Simulation summary

Formula; Space group; Case; measured; Functional; Remark; Result
Y3Ag2AuCu3In3; Imm2; -; -; PET-MAD-S 1.6 (machine-learned potential); -; energy of formation -0.4 eV/atom
Mo-Pt-Ir compound Mo4Pt3Ir; Cmm2, orthorhombic; -; -; HSE06 hybrid DFT; doubtful: it includes the strain energy of another functional's geometry; energy of formation -0.4 eV/atom
In4AlP5; Imm2; -; -; r2SCAN meta-GGA; -; "lattice constant a 4.112 Å; lattice constant b 20.58 Å; lattice constant c 5.814 Å; density 4.329 g/cm³; mean distance to the nearest neighbour 2.480 Å; mean distance from P to its 4 nearest neighbours 2.520 Å"
ScGaCO; R-3m, rhombohedral; -; -; GGA-PBEsol; -; mean electron mass 0.70 m_e
ordered NiSn1.25Ge0.75; P-43m, cubic; +2.4% uniaxial strain along [001], other dimensions held; -; HISS; -; calculated band gap 0.0 eV
Ni-Al compound Ni2Al; Cmc21, orthorhombic; -; -; r2SCAN-L; -; density of states within about 0.2 eV of the Fermi level 0.753 states/eV per atom
lead cadmium tin selenide (PbCdSn2Se4); Pmmm, orthorhombic; +2.25% shear strain between [100] and [010]; -; SevenNet-0 (machine-learned potential); -; "energy relative to the unstrained cell 0.571 meV/atom; shear stress 0.300 GPa"
ordered Rb0.5Li0.5GaS2; I-4, tetragonal; +3% biaxial strain in the (100) plane; -; HSE06 hybrid DFT; -; volume 25 Å³/atom
Cd2SeTe; R-3m; -; -; HSEsol; -; calculated band gap 0.0 eV
ordered Sc0.5In0.25Al0.25N; R-3m, rhombohedral; +1.5% biaxial strain in the (0001) plane, other dimensions held; -; r2SCAN meta-GGA; -; calculated band gap 1.8 eV
zirconium niobium gallium antimonide (ZrNbGa2Sb2); P4mm, tetragonal; -; -; PET-OMat-S (machine-learned potential); -; "shear modulus (Hill average) 45.94 GPa; Young's modulus (Hill average) 118.5 GPa; elastic constant C11 126.7 GPa; elastic constant C12 81.07 GPa; elastic constant C13 76.82 GPa; elastic constant C33 124.8 GPa"
Y-Zr-Cu compound YZrCu2; Fm-3m, cubic; -; -; HISS; -; "density of states within about 0.2 eV of the Fermi level 0.614 states/eV per atom; spin polarisation near the Fermi level 3.84 %; largest spin moment on one atom 0.777 μB"
Rh-Pd-Zn-Al compound RhPdZnAl; P4mm, tetragonal; at 6 GPa; -; HSE06 hybrid DFT; -; volume 13 Å³/atom
lanthanum rhodium silicide (LaRhSi2); R-3m, rhombohedral; -; -; r2SCAN meta-GGA; -; energy of formation -1.0 eV/atom
CuPt-ordered Ga0.5Al0.5As; R3m, rhombohedral; at 2 GPa; Ga0.5Al0.5As (alloy, F-43m) at ambient pressure: thermal conductivity = 11 W/(m K) (alloy); GGA-PBEsol; -; "lowest optical phonon at the zone centre (negative if imaginary) 59.94 cm⁻¹; mean lattice thermal conductivity at 300 K 36.28 W/(m K); lattice thermal conductivity across the c axis at 300 K 37.40 W/(m K); lattice thermal conductivity along the c axis at 300 K 34.02 W/(m K); mean lattice thermal conductivity at 300 K with a single isotope of each element 36.72 W/(m K)"
lanthanum zinc silicide (LaZn3Si); P4mm, tetragonal; -; -; r2SCAN meta-GGA; -; phonon-limited resistivity at 300 K 31 μΩ cm
ordered NaMgAs0.5Sb0.5; P4mm, tetragonal; -; -; GGA-PBEsol; -; bulk modulus 32 GPa
ordered AlSb0.5As0.5; P4/mmm, tetragonal; +2.4% uniaxial strain along [110], other dimensions held; -; HSE06 hybrid DFT; -; calculated band gap 0.0 eV
tetragonal platinum(II) sulfide; -; -1% uniaxial strain along [100]; -; rev-vdW-DF2; -; lowest optical phonon at the zone centre (negative if imaginary) 103.5 cm⁻¹
lithium cobalt tin sulfide (Li2CoSnS4); I-42m, tetragonal; -; -; GGA-PBEsol; -; lowest optical phonon at the zone centre (negative if imaginary) 100.3 cm⁻¹
GeSi5C6; C222, orthorhombic; on the lattice of SnSi5C6; -; HSE06 hybrid DFT; -; calculated band gap 2.3 eV
La-Ti-Rh-Zn compound LaTiRh2Zn; I-4m2, tetragonal; -; -; r2SCAN meta-GGA; -; "density 8.028 g/cm³; mean distance to the nearest neighbour 2.671 Å; lattice constant a 4.049 Å; lattice constant c 11.56 Å; mean distance from the Rh site to its 5 nearest neighbours 2.575 Å"
Pd-Mg compound Pd5Mg; P-62m, hexagonal; on the lattice of Pd5Zn; -; HSE06 hybrid DFT; doubtful; density of states within about 0.2 eV of the Fermi level 0.737 states/eV per atom
K2HgSiS3Se; Cm, monoclinic; -; -; r2SCAN meta-GGA; -; volume 27 Å³/atom